At the HSE06 ΔSCF on r2SCAN geometries level, an In atom (with a share of the trapped electrons; neighbours O at 2.06, 2.22, 2.28 and 2.31 Å; nearest metal Ga at 2.62 Å; 1.58 Å from the defect) at an O vacancy (charge 0; the missing O was bonded to 2 In and 2 Ga; nearest metals In at 1.6 Å, Ga at 2.0 Å, Ga at 2.4 Å, In at 2.6 Å and Zn at 2.9 Å) in InGaZnO$_4$ in the amorphous phase (remark: not checked against measurements; a learned potential made the glass) shows a core-level In 3d binding-energy shift (relative to its element's mean in the defect-free film) of -0.36 eV.